hexagonal Na3Ca3InP4 (P63mc) by r²SCAN => optical permittivity ε_opt 6.59, ionic dielectric constant ε_ion 8.27, refr. index 2.57, birefringence 0.134, reflectivity below the band gap 0.193, electronic polarizability 41.8 Å³ per formula unit
tetragonal Ba2US6 (P42/nmc) by r²SCAN+rVV10 and HSE06 => optical permittivity ε_opt 7.62, ionic dielectric constant ε_ion 8.87, refr. index 2.76, birefringence 0.702, reflectivity below the band gap 0.219, electronic polarizability 38.3 Å³ per formula unit
CoTi3Sn2(PO4)6 (P1) by r²SCAN+U and HSE06 => optical permittivity ε_opt 3.45, ionic dielectric constant ε_ion 8.98, refr. index 1.86, birefringence 0.032, reflectivity below the band gap 0.090, electronic polarizability 50.4 Å³ per formula unit
tetragonal AgZnVO4 (I-4) by HSE06 => optical permittivity ε_opt 3.53, refr. index 1.88, birefringence 0.078, reflectivity below the band gap 0.093, electronic polarizability 11.7 Å³ per formula unit
Mg3As2 (Ia-3) by HSE06 => optical permittivity ε_opt 7.20, refr. index 2.68, birefringence 0.000, reflectivity below the band gap 0.209, electronic polarizability 19.0 Å³ per formula unit
monoclinic HfV2O6 (C2/m) by r²SCAN+U and HSE06 => optical permittivity ε_opt 4.09, ionic dielectric constant ε_ion 11.3, refr. index 2.02, birefringence 0.134, reflectivity below the band gap 0.114, electronic polarizability 14.8 Å³ per formula unit
tetragonal silver indium ditelluride (AgInTe2) (P-4m2) by HSE06 => optical permittivity ε_opt 8.80, refr. index 2.97, birefringence 0.028, reflectivity below the band gap 0.246, electronic polarizability 23.0 Å³ per formula unit [lab value: AgInTe2 (I-42d): electronic permittivity 6.48 (300 K, E perpendicular to [111]); AgInTe2 (chalcopyrite, I-42d): refractive index 3.4]
orthorhombic LaAuO3 (Pbcm) by r²SCAN => optical permittivity ε_opt 5.26, ionic dielectric constant ε_ion 8.45, refr. index 2.29, birefringence 0.449, reflectivity below the band gap 0.154, electronic polarizability 10.6 Å³ per formula unit